Sr2PbRuO6 (P4/mmm)
functional: LDA
net magnetic moment: 0.21 μB/atom

Sc2BiFeO6 (Cm, No. 8)
functional: B3LYP
net magnetic moment: 0.50 μB/atom

L11 NiCu (R-3m), +2% biaxial strain in the (0001) plane, other dimensions held
functional: LDA
remark: doubtful
net magnetic moment: 0.03 μB/atom

Sr2CoMnO5 (P4/mmm, No. 123), +2.4% [001] uniaxial strain, lateral dimensions fixed
functional: BLYP
net magnetic moment: 0.62 μB/atom

Fe3Co6GeSi2 (P-3m1, No. 164)
functional: AM05
net magnetic moment: 1.31 μB/atom

V2Pt2SSe7 (P3m1)
functional: PBE+D3(BJ)
net magnetic moment: 0.21 μB/atom

Fe3Ni5 (Pm, No. 6)
functional: GGA-PBEsol
net magnetic moment: 1.33 μB/atom

CuZnFe4O8 (R3m)
functional: PBE+U
net magnetic moment: 0.79 μB/atom
experiment: Cu0.5Zn0.5Fe2O4 (alloy, Fd-3m): saturation moment per atom = 0.671 μB

Eu2ZnAl3 (R-3m, No. 166)
functional: GGA-PBEsol
net magnetic moment: 2.33 μB/atom

Co2NiAg (I4/mmm, No. 139)
functional: LDA (VWN)
net magnetic moment: 0.96 μB/atom

TiFeTe4 (P2/m, No. 10)
functional: LDA
net magnetic moment: 0.00 μB/atom

Li2FeTe2 (P-4m2, No. 115)
functional: HSE03
remark: not the ground state
net magnetic moment: 0.80 μB/atom

Fe2CoPd (Amm2, No. 38)
functional: GGA-PBE
net magnetic moment: 1.89 μB/atom

MnFePt2 (I-4m2, No. 119)
functional: GGA-PBE
net magnetic moment: 0.14 μB/atom

RuNbO4 (Cmmm, No. 65), shear strain of +2.25% between the [001] and [010] directions
functional: r²SCAN
net magnetic moment: 0.21 μB/atom

rocksalt CrN (Fm-3m, No. 225)
functional: LDA (VWN)
remark: not the ground state
net magnetic moment: 1.00 μB/atom